DFT results

compound  symmetry  case  method  remark  result
beta-gallium oxide  #12  (Cl_O–Li_Ga) defect complex, in its lowest form at each charge  DD-r²SCAN  the supercell may bias an open shell's anisotropy; not checked against measurements  dE_f/dε_∥ ((001) biaxial strain, tension positive, charge state +1, EF = E_VBM) -207 meV/%; dE_f/dε (uniaxial stress ∥ [100], tensile ε > 0, q = +1, EF = E_VBM) -80 meV/%
NH adsorbed at the bare (100) face of cubic TaN, distorted  -  coverage 0.65 per nm², intact  r²SCAN+rVV10  the thin slab distorts; the surface is metastable, as it has a lower form  min. d(N–Ta), adsorbate N to surface Ta 1.76 Å; maximum change in N–H bond length upon adsorption -0.033 Å
the reaction CO* → C* + O* on Ru(0001) precovered with 9.8 CO per nm²  -  1.02 nm² cell  rev-vdW-DF2  not checked against measurements  surface reaction energy ΔE, each adsorbate in its own cell 0.52 eV
a-TiO2 with a surface OH coverage of 4.1 per nm²  -  full inhibitor layer of butylphosphonic acid (bound by BuPO3H2 + OH* → PC4H10O3* + H2O), 1.46 nm² cell, 3.4 molecules per nm²  HSE06-D3(BJ)//r²SCAN+rVV10  r2SCAN+rVV10 missed its lab check on layers' densities and losses; one patch of a glass that a learned potential made  mean ΔEr per molecule -1.42 eV; reaction energy for returning the most weakly bound molecule to the layer -1.06 eV
the reaction CHNH* → CNH* + H* on Si-terminated C54-TiSi2(111)  -  -  rev-vdW-DF2  this method missed its lab check  activation barrier relative to the adsorbed reactant 1.39 eV
W(C6H6)2 on the (110) surface of tungsten  -  -  optB88-vdW//rev-vdW-DF2  the same calculation in rev-vdW-DF2 missed its lab check  surface binding energy of the adsorbate, Eb (negative if bound) -1.71 eV; reaction energy of formation from solid tungsten, gaseous CH4 and gaseous H2 13.48 eV
Gd-doped wurtzite Al0.83Sc0.17N with Gd on 2.08% of cation sites  -  stress-free, one quasi-random Al39Sc8GdN48 cell, uniform polarization reversal through the layered hexagonal structure  DFT (PBEsol)  -  spontaneous polarisation along c, taken as half the switched charge 121.6 μC cm⁻²
the gas-phase dissociative ionization e⁻ + BCl2(NHtBu) → BCl(NHtBu)⁺ + Cl + 2 e⁻  -  -  ωB97M-V//ωB97X-D3(BJ)  not checked against measurements  thermochemical threshold at 0 K 11.32 eV
gas-phase ligand exchange Ru(EtCp)2 + Al(CH3)3 → Ru(EtCp)(CH3) + Al(EtCp)(CH3)2  -  -  transition-state theory with Eckart tunneling on PW6B95-D3(BJ)//ωB97X-D3(BJ)  not checked against measurements; in ωB97M-V at 300 °C it's limited by the products' separation, so only an upper bound  log10 of the high-pressure-limit rate constant (cm³ molecule⁻¹ s⁻¹) at 100 °C -48.7; log10 of the high-pressure-limit rate constant (cm³ molecule⁻¹ s⁻¹) at 200 °C -39.9; log10 of the high-pressure-limit rate constant (cm³ molecule⁻¹ s⁻¹) at 300 °C -34.3; log10 of the high-pressure-limit rate constant (cm³ molecule⁻¹ s⁻¹) at 400 °C -31.0
molecule of O2 occupying an interstice of an amorphous InGaZnO4 network quenched at 270 kelvin per picosecond  -  mean over sites beside voids, Fermi level at the conduction band minimum, against O2 gas  HSE06 (relaxed in HSE06)  a learned potential made the glass; not checked against measurements, and a related check on crystals missed; without dispersion  defect formation energy, q = 0 0.73 eV; defect formation energy, q = -1 -0.05 eV; defect formation energy, q = -2 -0.49 eV
amorphous Mo80Al20  -  melt-quenched  DFT (PBEsol)  one sample is partly crystalline; not fully relaxed; a learned potential made the glass  density d 8.81 g/cc
silicon (100)-(2×1) with a single hydrogen on each dimer atom  -  etch step (*Si)2(*SiH)SiH + H2O(g) + NH3(g) → (*Si)2(*SiH)Si(OH) + H2(g) + NH3(g) (H2O replacing H, with NH3 as the proton's relay), 1.18 nm² cell  r²SCAN+rVV10  not checked against measurements  total adsorption energy of both molecules before reaction, negative if bound -0.69 eV; energy of reaction between the separated reactants and the separated products -0.59 eV; reaction energy to the adsorbed products, referenced to the separated reactants, excluding desorption -0.97 eV; total desorption energy of both gaseous products 0.38 eV
gaseous SnMe3I  -  name: iodotrimethyltin  ωB97M-V without VV10//ωB97X-D3(BJ)  not checked against measurements  mean electronic polarisability at zero frequency 17.1 Å³
surface reaction SiHCl3(a) → SiCl3(a) + H(a) on the Si termination of TiSi(210) (unit cell axes b < c < a)  -  -  optB88-vdW//rev-vdW-DF2  the same calculation in rev-vdW-DF2 missed its lab check  activation barrier relative to the adsorbed reactant 0.02 eV; transition-state level on the energy profile, with the gas-phase reactant as zero -1.38 eV
V_O in a-In-Zn-O (In:Zn = 2:1)  -  168-atom sample no. 4  r²SCAN + transition-state theory  a learned potential made the glass; not checked against measurements  common logarithm of the defect's diffusion coefficient in cm² s⁻¹, charge state +2, 100 °C -16.8; common logarithm of the defect's diffusion coefficient in cm² s⁻¹, charge state +2, 200 °C -13.5; common logarithm of the defect's diffusion coefficient in cm² s⁻¹, charge state +2, 300 °C -11.3; common logarithm of the defect's diffusion coefficient in cm² s⁻¹, charge state +2, 400 °C -9.8
amorphous SiO2 with 4.1 Si-CH3 per nm²  -  etch step (*O)3Si(CH3) + H2O(g) → (*O)3Si(OH) + CH4(g) (H2O replacing CH3), at the Si that starts bonded to O at 1.62, O at 1.64, O at 1.67 and C at 1.85 Å, whose 1.85 Å bond breaks, 1.45 nm² cell  r²SCAN+rVV10  one patch of a glass that a learned potential made; one site of one small amorphous model  zero-point contribution to the activation barrier measured from the adsorbed reactant -0.09 eV; ΔZPE (separated reactants → TS) -0.03 eV; vibrational zero-point correction to ΔE_ads of the unreacted molecule 0.06 eV
SO2⁺ + Cl + 2e⁻ channel in electron ionization of gaseous SO2Cl  -  -  CCSD(T)//ωB97X-D3(BJ)  not checked against measurements  thermochemical threshold at 0 K 12.64 eV
hydroxylated (-111) surface of monoclinic HfO2 with 2.3 terminal and 2.3 bridging OH groups per nm²  -  N atom (in C6H18HfN3; bonded to 2 C and Hf) of reacted Hf(NMe2)4 (split into C6H18HfN3 (on Hf and O) and C2H7N (with H from the slab, with no bond to the surface)), coverage 0.76 per nm²  r²SCAN on r²SCAN+rVV10 geometries  other products may be lower  Bader charge on N in the ground state -1.29 e; Bader charge on core-ionised N, counting the hole's positive charge -1.21 e; increase in the adsorbate's Bader electron population with the core hole (an overestimate of the charge transfer) 0.22
pristine Cu(111)  -  ordered monolayer of the thiol C11H25NS (R-SH → RS* + ½ H2, R = 11-aminoundecyl), 5.21 molecules per nm², 2 per cell  rev-vdW-DF2  this kind of calculation missed its lab check; without the metal adatoms that real thiolates bind; such changes were mostly too negative  WF shift vs. uncoated substrate -1.02 eV
Cu at the Ru(0001)/bcc Ta(110) coincidence interface  -  one solute atom per 0.76 nm², matched at 6:5 surface cells, rotated by 19.5°, Ta strained by 0.2% and -1.8%  RPBE  not checked against measurements; an idealized interface, with no sites tried inside the Ta  lowest segregation energy, referenced to a substitutional site in bulk Ru (negative values favour segregation) -0.47 eV
Hf(CH3NCH2) adsorbate on the Hf/N-terminated HfN(100) facet  -  -  rev-vdW-DF2  the program warned about an electronic state  net charge of the adsorbed species by Bader analysis -0.32 e; adsorption-induced work function change at a coverage of one adsorbate per 1.03 nm² 0.04 eV; harmonic ν_max of the adsorbate 2957 cm^-1
gas-phase reaction TeMe(vinyl) → TeMe + vinyl  -  -  a collision-limit estimate on CCSD(T)//PBE0-D3(BJ)  not checked against measurements; spin-orbit coupling is treated only roughly  log10 of the upper-bound first-order rate constant (s⁻¹) in the high-pressure limit at 200 °C -10.2; log10 of the upper-bound first-order rate constant (s⁻¹) in the high-pressure limit at 300 °C -5.2; log10 of the upper-bound first-order rate constant (s⁻¹) in the high-pressure limit at 400 °C -1.7
near-interface V_O, SiO2 on Si-strained Si0.5Ge0.5(001)  -  0.9 Å into the Si0.5Ge0.5 from interface 1, total charge 0, reaction: Si-Si + H2 → Si-H + H-Si  r²SCAN + harmonic transition-state theory  one path at one site in one model; the reactants have a lower arrangement; only H's modes are counted; no tunnelling; not checked against measurements  KIE (kH/kD) of the forward reaction at 125 °C 2.2; KIE (kH/kD) of the forward reaction at 400 °C 2.1
O–Cl pair (neutral atoms, isolated)  -  lowest electronic state found, head-on collision, by centre-of-mass energy  scalar-relativistic MP2  not checked against measurements  closest-approach distance at 1 eV 1.222 Å; closest-approach distance at 3 eV 1.172 Å; closest-approach distance at 10 eV 1.066 Å; closest-approach distance at 30 eV 0.925 Å; closest-approach distance at 100 eV 0.739 Å; closest-approach distance at 300 eV 0.543 Å